At the r2SCAN on HSE06 geometries level, the point defect Hg_C in C (#227) (S = 1/2 center, net charge -1, symmetry ~C3v) shows a combined contribution of all carbon atoms to the net spin magnetisation of 0.85 electrons and a combined contribution of all mercury atoms to the net spin magnetisation of 0.15 electrons.
According to HSE06, a nearest-neighbor C_i–Sc_Si pair in 4H-SiC (#186) (4H, k site of the Si sublattice, charge state -2 with S = 1/2, near-Cs symmetry) has a combined contribution of all carbon atoms to the net spin magnetisation of 0.70 electrons, a combined contribution of all scandium atoms to the net spin magnetisation of 0.13 electrons and a combined contribution of all silicon atoms to the net spin magnetisation of 0.17 electrons.